With r²SCAN, we obtain for lutetium niobate (P4/mmm, no. 123) a shear modulus G of 63 GPa and an E-modulus of 173 GPa.
With r2SCAN+rVV10, we obtain for NaBiSe₂ (R3̄m, no. 166) a mass per unit volume of 6.13 g cm⁻³, a ΔE vs. competing phases of -77 meV/atom and a cohesive energy of the solid of 3.13 eV per atom. When NaBiSe2 (NaCl type, disordered cations, Fm-3m) is measured, the density is 6.4 g/cm³ (powder, pycnometer).
Calculations on PtCd (P4/mmm, no. 123) with r2SCAN+rVV10 yield an average volume per atom of 16.8 Å3/atom.
With spin-polarised G0W0 from HSE06, we obtain for MnVO₄ (Imma, no. 74) an E(lowest unoccupied d) − E_CBM (G₀W₀/HSE06) of 0.00 eV.
With r2SCAN+rVV10, we obtain for Pb4SeS3 (R-3m) a mass per unit volume of 7.73 g cm⁻³, a ΔE vs. competing phases of 4 meV/atom and a cohesive energy of the solid of 3.69 eV per atom.
With r²SCAN, we obtain for barium metasilicate(001) (P1̄, no. 2) a specific surface energy of 0.37 J m-2.
Calculations on Sc₃InS₆ (R3, no. 146) with HSE06, with r2SCAN's spin-orbit correction yield a calculated bandgap of the PV cell absorber of 2.37 eV.
Calculations on Nd₅Co₂O₁₂(111̄) (C2/m, no. 12) with r²SCAN yield a specific surface energy of 0.96 J m-2.
With r²SCAN, we obtain for NiSn₂ (Fm3̄m, no. 225) an average volume per atom of 20.1 Å3/atom.
With r²SCAN, we obtain for CaY2Te4 (P2/m) a shear modulus G of 23 GPa and an E-modulus of 57 GPa.
With HSE06, we obtain for Rb2Sb4S7 (P-1) a calculated minimum direct energy gap of 2.77 eV.
With r²SCAN, we obtain for the (130) surface of Ti4ZnGa5 (P4/m) a specific surface energy of 1.73 J m-2.